Simulation summary

SCAN gives FrLiHgTe2 (I-4m2) a formation energy per atom of -0.88 eV/atom.

PBEsol predicts that WP (Fm-3m) has a formation energy per atom of 0.33 eV/atom.

MACE-MPA-0+D3(BJ) (machine-learned potential) predicts that MgGeO3 (P21/m) has a formation energy per atom of -2.33 eV/atom. In experiments on MgGeO3 (phase not stated), the formation enthalpy is -1208.3 kJ/mol (298 K).

LDA predicts that TaSiC2 (R3m) has a formation energy per atom of 0.40 eV/atom.

MACE-MPA-0 (machine-learned potential) predicts that In6AlGaSb8 (Amm2) has a formation energy per atom of -0.13 eV/atom.

SevenNet-0 (machine-learned potential) gives CrV2ZnN (P4/mmm) a formation energy per atom of -0.55 eV/atom.

AM05 predicts that Sc4AsTeSeS (Imma) (Imma order with 50% unlike pairs) (remark: doubtful: it includes the strain energy of another functional's geometry) has a formation energy per atom of -1.60 eV/atom.

PET-MAD-S 1.6 (machine-learned potential) predicts that Hf4Ag3PdCu4 (Cmmm) has a formation energy per atom of -0.15 eV/atom.